{"compound": "pristine monoclinic HfO2(-111)", "system": "C atom (bonded to H, 2 C and Pt; one of 4 alike) of intact adsorbed Pt(MeCp)Me3, adsorbed at an areal density of 0.76/nm²", "method": "HSE06 ΔSCF on r²SCAN+rVV10 geometries", "remark": "not checked against measurements", "core-level C 1s binding-energy shift (relative to C bonded to H, 2 C and Pt in gaseous Pt(MeCp)Me3, a mean over 4 such atoms) [eV]": -0.01}
{"compound": "anatase TiO2", "space_group": "I41/amd", "system": "N on O's site next to Y on Ti's site, charge -1, spin 1/2, about C2v symmetry, nucleus: Y with 5 O at 2.12 to 2.24 Å and 1 N at 2.34 Å, part of the defect, 2.34 Å from the atom with the most spin", "method": "DD-PBE0 on HSE06 geometries", "remark": "this charge is never the stable one; the isotropic part lacks core polarization", "A_iso(⁸⁹Y) [MHz]": 2.49, "A_dip(⁸⁹Y) (A∥ = A_iso + 2A_dip) [MHz]": -0.75}
{"compound": "hydrogen-terminated germanium (111) with one Ge-H bond per top-layer atom", "system": "etch step (*Ge)3GeH + CF3(g) → (*Ge)3Ge• + CHF3(g) (CF3• taking H), supercell cross-section 1.25 nm²", "method": "RPBE//r²SCAN+rVV10", "remark": "r2SCAN+rVV10 missed its lab check on barriers; no saddle was found; semilocal DFT tends to lower or remove radicals' barriers; the barrier from the intact adsorbed state is unknown", "overall barrier height (greatest energy of any state above any preceding one, desorption steps included) [eV]": 0.00}
{"compound": "alpha-Al2O3", "space_group": "R-3c", "system": "Y on Al's site next to interstitial O, charge -1, spin 1/2, about C1 symmetry, nucleus: Al with 7 O at 1.85 to 2.13 Å, 2.0 Å from the atom with the most spin", "method": "PBEsol on HSE06 geometries", "remark": "this charge is never the stable one; the isotropic part lacks core polarization", "²⁷Al Fermi contact coupling A_iso [MHz]": -20.5, "²⁷Al dipolar hyperfine coupling b (A_∥ = a_iso + 2b) [MHz]": -1.05}
{"compound": "O vacancy near the interface of HfO2/SiO2 on Si(001) (model 2)", "system": "interface 3, second contact of SiO2 with HfO2, 1.0 Å into a-SiO2, site coordinated by 2 Si", "method": "TASK", "remark": "one site in one model; one charge is only metastable; not converged with the cell's size; the same calculation in HSE06 missed its lab check", "energy of the +2/+1 charge transition level above the valence-band maximum of silicon [eV]": -0.06, "energy of the +2/0 charge transition level above the valence-band maximum of silicon [eV]": -0.60}
{"compound": "the reaction H2* → 2 H* on Ru(0001) precovered with 2.5 (MeCp) per nm²", "system": "1.59 nm² cell", "method": "optB88-vdW//rev-vdW-DF2", "remark": "the same calculation in rev-vdW-DF2 missed its lab check on clean surfaces' barriers; an adsorbed state may be short-lived", "activation energy from the adsorbed reactant [eV]": 0.01}
{"compound": "gaseous Co(SiCl3)Cl", "method": "r²SCAN-D4//ωB97X-D3(BJ)", "remark": "a ground state's spin is unsure", "ΔE(doublet − quartet) [kJ/mol]": -15.4}
{"compound": "OH-terminated α-cristobalite SiO2(101) bearing 4.9 single Si–OH groups per square nanometer", "system": "C atom (in C5H12CuNO; bonded to 3 H and C) of the adsorbed product of the step O-H* + Cu(dmap)2 → O-Cu(dmap)* + Hdmap (dmap = 1-dimethylamino-2-propoxo), adsorbed at an areal density of 0.61/nm²", "method": "HSE06 ΔSCF on r²SCAN+rVV10 geometries", "remark": "its lab check passed, but had no case like this; the product may have lower forms", "C 1s core-level binding energy (CLBE, from the surface's pre-adsorption vacuum level, aligned to one measured peak) [eV]": 290.89}
{"compound": "pristine (111) facet of Al", "system": "ordered monolayer of the phosphonic acid C4H11O3P (R-PO(OH)2 → RPO3* + H2, R = butyl), molecules packed at 4.15 per nm², 2 to a cell", "method": "r²SCAN+rVV10 on rev-vdW-DF2 geometries", "remark": "this kind of calculation missed its lab check; such changes were mostly too negative; a thicker slab binds a little more weakly", "change in work function after coating (Δφ) [eV]": -1.22}
{"compound": "gaseous BCl2(NHMe)", "system": "name: dichloro(methylamino)borane", "method": "G0W0@ωB97X-D3(BJ)//ωB97X-D3(BJ)", "negative of the energy of occupied level 7 relative to vacuum, counted from the highest, degenerate levels grouped [eV]": 14.2, "negative of the energy of occupied level 8 relative to vacuum, counted from the highest, degenerate levels grouped [eV]": 15.7, "negative of the energy of occupied level 9 relative to vacuum, counted from the highest, degenerate levels grouped [eV]": 15.8, "negative of the energy of occupied level 10 relative to vacuum, counted from the highest, degenerate levels grouped [eV]": 16.7, "negative of the energy of occupied level 11 relative to vacuum, counted from the highest, degenerate levels grouped [eV]": 18.5}
{"compound": "wz-ZnO with Ce and compensating vacancies on 4.17% and 4.17% of the cation lattice sites, respectively", "system": "fully relaxed Zn44Ce2O48 supercell, one special quasi-random structure", "method": "r²SCAN+rVV10", "crystal density [g/cm3]": 5.795, "effective polar phonon frequency perpendicular to the c axis [1/cm]": 353, "effective frequency of polar phonons polarised along c [1/cm]": 350}
{"compound": "Nb_3 cluster on the clean GaN(10-10) surface", "system": "most stable three-dimensional or standing geometry", "method": "r²SCAN+rVV10", "minimum Nb-Nb interatomic distance in the cluster [Å]": 2.40, "distance to the nearest surface N atom [Å]": 1.91, "cluster charge by Bader (QTAIM) partitioning [e]": 2.12, "net spin magnetization of the cluster by Hirshfeld partitioning [μ_B]": 0.7, "adhesion energy from a single-point free-cluster reference at the supported geometry (positive if bound) [eV]": 7.49}
{"compound": "bare hexagonal La2O3(0001)", "system": "surface O atom (bonded to 4 La; 0.7 Å below the adsorbate-free surface's top heavy atom) beside intact adsorbed aniline, coverage 0.83 per nm²", "method": "r²SCAN on r²SCAN+rVV10 geometries", "ground-state Bader charge of O [e]": -1.36}
{"compound": "gaseous Rh(MeCp)2", "system": "name: bis(methylcyclopentadienyl)rhodium", "method": "binary-encounter-Bethe (BEB) theory on G0W0 levels//ωB97X-D3(BJ)", "remark": "not checked against measurements", "σ_max (total electron-impact ionization) [Å²]": 39.1, "incident electron energy at maximum ionization cross section [eV]": 70}
{"compound": "amorphous InGaZnO4 surface with 6.9 OH groups per nm²", "system": "band of the O-H stretch of weakly hydrogen-bonded OH bonded to two Zn (one mode per cell) at the reacting site after the step O-H* + O-AlCl2* → (O)2AlCl* + HCl (earlier: AlCl3 monomer binds at O-H and loses Cl as HCl), supercell cross-section 1.2 nm²", "method": "r²SCAN+rVV10", "remark": "such values missed their lab check in r2SCAN+rVV10; one small patch, and a learned potential made the glass; other bonds also changed, which the equation doesn't show; the product may have lower forms", "harmonic vibrational frequency [1/cm]": 3639, "vibrational wavenumber in the harmonic approximation with hydrogen exchanged for deuterium [1/cm]": 2649}
{"compound": "SrF2 (111)", "system": "reaction Sr* + 2 F* + 2 HNMe2(g) → Sr vacancy + Sr(NMe2)2(g) + 2 HF(g) at a top Sr atom (originally bonded to 7 F), 1.29 nm^2 surface supercell", "method": "r²SCAN+rVV10", "remark": "this method missed its lab check on which materials etch", "overall reaction energy per atom removed [eV]": 10.18}